A15 Cr<sub>3</sub>Ir, under biaxial strain of +1.5% in the (001) plane by r²SCAN => electronic density of states near the Fermi level (within about 0.2 eV) 1.472 states/eV per atom, strain energy E<sub>s</sub> 8.419 meV per atom
Pb2CdS2Se [Imm2] by evGW0@r2SCAN => computed E<sub>g</sub>^dir 1.654 eV
CaLa<sub>3</sub>Pt<sub>2</sub>Si<sub>2</sub> [P1] by r2SCAN+rVV10 (remark: doubtful: it includes the strain energy of another functional's geometry) => formation energy per atom -0.95 eV atom⁻¹
Fe<sub>5</sub>Pt<sub>3</sub> [I4/mmm] by MACE-MPA-0 (machine-learned potential) => bulk modulus K 204 GPa
ordered VS<sub>0.8</sub>Se<sub>1.2</sub> [P3m1] by PET-OMat-S (machine-learned potential) (remark: doubtful: it includes the strain energy of another functional's geometry) => formation energy per atom -0.75 eV atom⁻¹
Cs<sub>2</sub>LiFeCl<sub>6</sub> [Fm-3m] by optPBE-vdW (remark: not the ground state) => magnetization M 0.50 Bohr magnetons per atom
In<sub>4</sub>AlP<sub>4</sub>Sb [R3m], ε_[0001] = -0.5%, uniaxial by r²SCAN => average strain perpendicular to the loading direction 0.127 %
Cd2HgMg2S4Se [C2], C2 order with 50% unlike pairs by PET-OMAD-S (machine-learned potential) => atomic volume 19.6 Å3/atom
Ag<sub>2</sub>CuInS<sub>4</sub> [I-42m], under biaxial strain of +0.8% in the (001) plane by r²SCAN => atomic volume 22.0 Å3/atom
Th<sub>4</sub>N<sub>2</sub>Bi<sub>2</sub>SO [C222], under biaxial strain of +1% in the (100) plane by HSE => atomic volume 23.6 Å3/atom
W<sub>2</sub>VSe<sub>4</sub>Te<sub>2</sub> [P3m1] by DFT-LDA => magnetization M 0.05 Bohr magnetons per atom
Hf<sub>2</sub>PdN [Cmcm], ε_[100] = +1%, uniaxial by HSE => computed band-gap energy 0.00 eV